First-principles data

amorphous SiO2 surface at a coverage of 4.1 OH per nm², C atom (bonded to 3 H and O; one of 4 alike) of intact adsorbed Hf(OMe)4, surface coverage 0.69 nm⁻² by r²SCAN ΔSCF on r²SCAN+rVV10 geometries (remark: its lab check passed, but had no case like this; one small patch, and a learned potential made the glass; the surface is metastable, as it has a lower form) → core-level C 1s binding energy (from the vacuum level of the adsorbate-free surface, calibrated to one measured line) 291.67 eV